* silanol-terminated SiO₂(101) in the α-cristobalite structure, αOH = 4.9 OH/nm² (single silanols only), reaction O-Hf(OMe)3* → O-HfH(OMe)2* + H2C=O (β-hydride elimination; following O-H* + Hf(OMe)4 → O-Hf(OMe)3* + MeOH; the grafted Hf is bonded to one O and one OH of the surface), 1.63 nm² cell: transition-state theory on ωB97M-V//r2SCAN+rVV10 (remark: not checked against measurements; the products lie above the transition state; the saddle may be that of another motion) log10[k(100 °C)/s⁻¹] -17.6, log10[k(200 °C)/s⁻¹] -11.2, log10[k(300 °C)/s⁻¹] -7.0, log10[k(400 °C)/s⁻¹] -4.0
* otherwise H-covered Si(110), reaction SiHCl3(g) → SiHCl2* + Cl* (dissociative adsorption; SiHCl2 goes to the Ge atom and Cl to the Si atom) at two bonded surface atoms (bare Si and bare Ge), 1.25 nm² cell: transition-state theory on r2SCAN+rVV10 (remark: this method missed its lab check on barriers) log k (base 10, s⁻¹) referenced to the adsorbed state, T = 800 °C 10.3, log k (base 10, s⁻¹) referenced to the adsorbed state, T = 1000 °C 10.5